Simulation summary

Ag6GaSb [Pmm2]; r²SCAN; longest distance from Ag to its first shell of neighbours 3.193 Å
LaH2Cl [P6/mmm]; GGA-PBEsol; energy of formation -1.20 eV/atom
Ga4SeS3 [Pm]; PET-OMat-S (machine-learned potential); energy of formation -0.56 eV/atom
Al4P2AsSb [R3m]; GFN1-xTB (tight binding) (remark: without LO-TO splitting); top optical phonon 455 cm-1
RuAg [P4/mmm], with the lattice vectors of RuIr; GGA-PBEsol; density of states within about 0.2 eV of the Fermi level 1.441 states/eV per atom; mean Fermi velocity 3.417 10⁵ m/s
Sn3HfO8 [P2/m]; HSE06@PBE; computed band gap 3.03 eV
Sn3SiGe4 [P-43m]; GGA-PBE; density of states within about 0.2 eV of the Fermi level 0.025 states/eV per atom
Al2AsSb [R3m], under biaxial strain of +1.5% in the (0001) plane; mBJ; computed band gap 0.95 eV
Co10Pd5Ni [Pm], +2% [001] uniaxial strain; EAM (force field); energy relative to the unstrained cell 2.858 meV/atom; uniaxial stress, positive in tension 3.665 GPa
Cu3PSb [P-6m2], at 5 GPa; GGA-PBEsol; volume 17.5 Å³/atom
Sb2AsPO10 [C2], -1.5% [001] uniaxial strain; GGA-PBE; hole mass (harmonic mean over directions) 2.284 m_e; energy relative to the unstrained cell 2.352 meV/atom; uniaxial stress, positive in tension -3.372 GPa
Ga3AsP2O12 [C2]; r²SCAN; static permittivity 5.7
Mn2FeNi [P4/mmm], under biaxial strain of +1% in the (100) plane; GGA-PBE (remark: doubtful); volume 10.6 Å³/atom
Hg2Cd2S3Se [P3m1], with the lattice vectors of Hg2Zn2S3Se; r2SCANh; computed band gap 0.89 eV
InGa4BN6 [P3m1]; MACE-MPA-0 (machine-learned potential); volume 11.3 Å³/atom
HfTaPd2Si4 [Pm], +1% biaxial strain in the (100) plane; PET-OMat-S (machine-learned potential); volume 16.0 Å³/atom